[HSE06 on r2SCAN+rVV10 geometries] Eu-doped polar orthorhombic HfO2 (Pca2₁) with Eu on 12.5% of cation sites and charge-compensating vacancies on 3.12% of O sites, zero external stress, one special quasi-random Hf28Eu4O62 cell, domain-wall-free switching with interchange of the spacer and polar layers (remark: 4f levels left out): calculated band gap (at the transition state) = 5.4 eV
[HSE06 on r2SCAN+rVV10 geometries] (110) rs-MgO/rs-ZnO SL, 2 and 1 cation planes in turn, stress-free, space group Immm (remark: not checked against measurements): calculated band gap = 4.8 eV
[rev-vdW-DF2] heterobilayer with GaS on top of polar CuBiP2S6, √3×√3/1×1 supercell, twist angle 30°, polar layer strained to match, its polarization pointing away from GaS, which is on its Cu-free side (remark: not checked against measurements): calculated band gap = 2.0 eV
[HSE06 on r2SCAN+rVV10 geometries] Pca2₁ Hf0.5Zr0.5O2:N (3.12% anion-site substitution, 1.56% of O sites vacant for charge compensation), (001) thin film, 0% epitaxial strain, one Hf16Zr16O61N2 SQS supercell, lowest unconstrained path found for ferroelectric switching of 32 f.u.: calculated band gap (at the transition state) = 4.5 eV
[r2SCAN+rVV10] Janus monolayer Si2SSe of SnS type with Si–S in the top sublayer and Si–Se in the bottom sublayer, structure relaxed starting from a polar configuration (remark: not checked against measurements; another form is lower than the polar one): calculated band gap = 1.5 eV
[HSE06 on r2SCAN+rVV10 geometries] anatase TiO2:Dy,Ta (1 Dy and 1 Ta at Ti sites, 16-formula-unit cell), most favorable arrangement found, P1 symmetry, no external stress (remark: not checked against measurements; 4f levels left out): calculated band gap = 3.7 eV
[HSE06 on r2SCAN+rVV10 geometries] (Y, V) co-doped monoclinic ZrO2 (P21/c) with 6.25% Y and 6.25% V on the cation sites, zero pressure, one Zr28Y2V2O64 SQS (remark: not checked against measurements): calculated band gap (counting any defect levels) = 3.3 eV
[r2SCAN+rVV10] superlattice of alternating (100) layers of anatase TiO2 and ZrO2, layers alternately 3 and 1 cation planes thick, unstressed cell, SG P21/m (remark: not checked against measurements): calculated band gap = 2.6 eV
[HSE06 on r2SCAN+rVV10 geometries] La-doped m-HfO2 (P21/c), 6.25 cat% La, with 1.56% compensating O vacancies, Hf30La2O63 SQS supercell, one configuration, matched to the polar phase's (001) plane at 0% biaxial strain, own lowest-energy orientation (remark: not checked against measurements): calculated band gap (counting any defect levels) = 5.2 eV
[HSE06 on r2SCAN+rVV10 geometries] an antiparallel bilayer of CdCl2 on HfSe2 in AbC BaC stacking, sites lettered from the bottom, anions in capitals, strained to a common lattice (remark: not checked against measurements): calculated band gap = 1.4 eV
[HSE06 on r2SCAN+rVV10 geometries] Gd-doped polar orthorhombic HfO2 (Pca2₁) with Gd on 6.25% of cation sites and charge-compensating vacancies on 1.56% of O sites, (001) thin film, +2% epitaxial strain, one Hf30Gd2O63 SQS supercell, lowest unconstrained path found for ferroelectric switching of 32 f.u. (remark: 4f levels left out): calculated band gap (at the transition state) = 5.1 eV
[HSE06 on r2SCAN+rVV10 geometries] polar orthorhombic (Pca21) ZrO2 with Sc on 6.25% of the cation sites and W on 3.12% of the cation sites, stress-free, one quasi-random Zr29Sc2WO64 cell, uniform polarization reversal with the polar and spacer layers swapping roles (remark: the band's highest image may be no saddle; another path to the same state is lower): calculated band gap (at the transition state) = 4.6 eV
[LDA] O-substituted wurtzite AlN (anion-site fraction 6.25%) with compensating cation vacancies (cation-site fraction 2.08%), (0001) thin film biaxially strained by +3%, Al47N45O3 simulation cell (remark: the same calculation in HSE06 missed its lab check): calculated band gap (counting any defect levels) = 3.2 eV